DFT results

[r²SCAN+rVV10] TiCl4 adsorbed on the clean RuAl(110) surface, molecular adsorbate, areal density 1.00 nm⁻² (remark: partly dissociated, with a bond stretched by over 18%; at best metastable, as a reacted form is lower in r2SCAN+rVV10): minimum Cl-Ru distance between adsorbate Cl and surface Ru = 2.50 angstrom, minimum Ti-Ru distance between adsorbate Ti and surface Ru = 2.12 angstrom, maximum change in Ti–Cl bond length upon adsorption = 0.426 angstrom
[RPBE] HCl adsorbed on Ru(0001)-(2×2)-O with 0.25 ML O in hcp hollows, molecular adsorbate, areal density 0.99 nm⁻² (remark: at best metastable, as a reacted form is lower in r2SCAN+rVV10): minimum Cl-Ru distance between adsorbate Cl and surface Ru = 2.76 angstrom